Simulation summary

formula & symmetry & system & functional & result \\
\hline
LiLa2NbO6 & P21/c & (010) surface, 5.8 Å film & HSE06 & γ_surf 0.96 J/m2 \\
In1 Pb1 Ru1 & Imma & - & r2SCAN & average distance d_avg from Pb to the 10 nearest atoms 3.061 Å \\